{"formula": "reaction chd* → cyclo[CH2CHCHCHCHCH]* + H* on Ru(0001) precovered with 1.9 (EtCp) per nm²", "case": "1.59 nm² cell, chd: 1,3-cyclohexadiene", "xc": "rev-vdW-DF2", "remark": "this method missed its lab check on clean surfaces' barriers; the clean surface's cell may differ in width", "ΔΔE_TS (covered − clean, each vs. gas phase) [eV]": 0.58}
{"formula": "reaction AlH3(N(CH3)3)* → AlH2(N(CH3)3)* + H* on Al-terminated θ-CuAl2(001) precovered with 1.1 dmap per nm²", "case": "1.83 nm² cell, dmap: 1-dimethylamino-2-propoxide", "xc": "rev-vdW-DF2", "remark": "this method missed its lab check on clean surfaces' barriers; the surface itself rearranges; the clean surface's cell may differ in width", "ΔΔE_TS (covered − clean, each vs. gas phase) [eV]": 0.04}